BiZnCoO5 in P21/c by r²SCAN+U -> net spin moment 0.00 μ_B/atom